Calculated properties

With optB88-vdW, we obtain for monoclinic CoHg2MgO4 (Cm) (cell parameters taken from MgCd2CoO4) an electronic DOS in a window of about ±0.4 eV centered on the Fermi energy of 0.403 states/eV per atom and a maximum spin magnetic moment on a single atom of 2.332 μB.

With r2SCAN meta-GGA, we obtain for monoclinic ScYBN3 (C2/m) a calculated density of 4.714 g cm⁻³, a mean NN distance of 1.800 angstrom, a unit-cell edge length a of 11.75 angstrom, a cell length b of 3.319 angstrom, a c-axis lattice parameter of 8.787 angstrom and a conventional unit-cell parameter β of 129.8 deg.

Calculations on monoclinic CrMo6WN8 (Pm) (ε_biax = -2% in the (001) plane) with DFT (PBE) yield a computed band-gap energy of 0.00 eV.

Calculations on orthorhombic CrRb7As4 (Pmn21) with DFT (PBE) yield a maximum spin magnetic moment on a single atom of 1.490 μB.

With HSE06 hybrid DFT, we obtain for a sheet of TiSnS4 a computed lowest direct band-gap energy E_dir of 1.545 eV.

Calculations on orthorhombic VTiGe2Si2 (F222) (-0.8% [100] uniaxial strain) with PET-OMAD-S (machine-learned potential) yield a strain-induced change in total energy of 0.720 meV/atom and a uniaxial stress σ (positive in tension) of -2.123 GPa.

Calculations on rhombohedral Ga3ScB3 (R3m) with MACE-MPA-0 (machine-learned potential) (remark: without LO-TO splitting) yield a highest-frequency Γ mode without LO–TO splitting of 923 cm-1.

Calculations on cubic Cr4NiMgO8 (F-43m) (ε_biax = +3.6% in the (111) plane) with DFT (PBEsol) (remark: doubtful: a reported test of magnetic order or of stability may not show what is said of it) yield a maximum spin magnetic moment on a single atom of 2.357 μB.